Formula; Space group; Case; Method; Remark; Density of states within about 0.4 eV of the Fermi level [states/eV per atom]
Ti6ZnBi; P-6m2; -; optB88-vdW; doubtful: the average over energy may be far from the value at the Fermi level itself, and can even change the other way; 1.237
rhombohedral Al₂Ti₃Hf₂C₃; R-3m, no. 166; neutral vacancy on the Al sublattice (V_Al), 40-atom host supercell; r²SCAN; -; 0.375
orthorhombic Pt₂Ta; Immm, no. 71; neutral vacancy on the Pt sublattice (V_Pt), 27-atom host supercell; TM; -; 0.547
La4BiTe7; P-4m2; -; GGA-PBEsol; doubtful; 0.217